4H-SiC in P63mc, S on C's site next to a vacancy of Si, 4H polytype, charge +1, spin 3/2, on the hexagonal site of Si and the quasi-cubic site of C, about Cs symmetry, nucleus: Si with 4 C at 1.84 to 1.89 Å, 1.84 Å from the atom with the most spin
functional: HSE06
remark: a state with opposed spins is lower; the ground state is unsure; the isotropic part lacks core polarization
isotropic hyperfine interaction with the ²⁹Si nucleus: 11.2 MHz
anisotropic ²⁹Si hyperfine constant b (A∥ = a + 2b): 0.26 MHz